r²SCAN+U predicts that trigonal TcTi2Mn3O9 (P3c1, no. 158) has an atomic volume of 11 Å3/atom.